Calculated properties

Compound	Symmetry	System	Theory	Remark	Formation energy (charge +1, Fermi level at VBM) [eV]	Formation energy (charge 0, Fermi level at VBM) [eV]	Formation energy (charge -1, Fermi level at VBM) [eV]	Formation energy (charge -3, Fermi level at VBM) [eV]	Formation energy (EF = Eg/2) [eV]
cubic AlGa7As8	F-43m	interstitial N atom, an ordered alloy, in the growth that favours it most, with chemical potentials relative to the elements of -2.01 eV for N	r2SCAN with HSE06 band edges	a lower state may be missing; not checked against measurements	4.28	4.30	5.07	8.64	4.30